Calculated properties

CoNiCu (I4mm, No. 107) by PET-OMat-S (machine-learned potential) (remark: without LO-TO splitting) -> top zone-centre optical mode 263 1/cm
Ta5NbC6 (C2/m, No. 12) by SevenNet-0 (machine-learned potential) (remark: without LO-TO splitting) -> top zone-centre optical mode 632 1/cm